Calculated properties

CsAsSe<sub>6</sub> [#31]
functional: r2SCAN+rVV10
formation energy: -0.31 eV/atom

MnRh<sub>3</sub>IrGa<sub>3</sub> [#227], (100) face
functional: r2SCAN
surface energy: 2.19 J/m2

CsK2Sb [Fm-3m]
functional: HSE06
computed band gap: 1.77 eV
expt.: band gap = 1.0 eV (cubic, AlCu2Mn type, p-type)

NbReO<sub>6</sub> [#11]
functional: r2SCAN+rVV10
formation energy: -2.21 eV/atom

NiHg<sub>4</sub> [#229]
functional: r2SCAN+rVV10
shear modulus: 37 GPa
Young's modulus: 96 GPa

Hf2PbN [P63/mmc]
functional: r2SCAN
bulk modulus: 145 GPa

NaGaSe<sub>2</sub> [#33], (120) face
functional: r2SCAN+rVV10
surface energy: 0.56 J/m2

SrBeF<sub>4</sub> [#88]
functional: r2SCAN
net magnetic moment: 0.00 μB/atom

CsMg<sub>4</sub>Ga<sub>4</sub>AlTe<sub>12</sub> [#1]
functional: r2SCAN
formation energy: -0.76 eV/atom

TlInW<sub>2</sub>O<sub>8</sub> [#164]
functional: r2SCAN+rVV10
volume: 18.1 Å³/atom

CsPt<sub>4</sub>Ge<sub>3</sub> [#123]
functional: r2SCAN+rVV10
density: 10.96 g/cm³
energy above competing phases: 17 meV/atom
cohesive energy: 5.12 eV/atom
states at Fermi level: 0.46 per eV per atom

Mg<sub>7</sub>PtMo<sub>16</sub>O<sub>56</sub> [#1]
functional: HSE06
density: 3.52 g/cm³

Si<sub>3</sub>SbAs<sub>2</sub> [#12]
functional: r2SCAN+D4
volume: 25.1 Å³/atom

Mg3CdTe4 [Pmn21], (010) surface, against: water
functional: band alignment (HSE06, as a correction to r2SCAN+rVV10)
remark: about 0.4 eV more on a face of like energy
margin for making hydrogen at pH 7 by HSE06: 0.80 eV

TiVO<sub>4</sub>(OH) [#9], (010) face
functional: r2SCAN+U+rVV10
surface energy: 0.87 J/m2

Ti<sub>2</sub>MoTc<sub>2</sub>Co [#164]
functional: r2SCAN
formation energy: -0.36 eV/atom

Sc<sub>3</sub>B<sub>4</sub>Br [#166]
functional: r2SCAN
formation energy: -0.94 eV/atom

Li<sub>3</sub>Mg<sub>2</sub>NbO<sub>6</sub> [#70]
functional: r2SCAN
volume: 9.2 Å³/atom

YRhO<sub>3</sub> [#63]
functional: r2SCAN+rVV10
volume: 11.1 Å³/atom

Ta6WN7 [P-6], (21-30) surface
functional: r2SCAN
surface energy: 3.03 J/m2

HfZrO<sub>4</sub> [#19], (011) face
functional: r2SCAN
surface energy: 1.60 J/m2

Sr2Sc2GeO3 [P4/nmm]
functional: r2SCAN
remark: the magnetic order is undecided
net magnetic moment: 0.02 μB/atom

Se4O7 [P21]
functional: G0W0@r2SCAN
computed excess of the least direct gap over the band gap by G0W0, before the exciton: 0.10 eV

NaSn<sub>6</sub>Ge<sub>24</sub>MoTe<sub>32</sub> [#160]
functional: r2SCAN+rVV10
density: 6.12 g/cm³
energy above competing phases: 59 meV/atom
cohesive energy: 3.30 eV/atom
states at Fermi level: 0.00 per eV per atom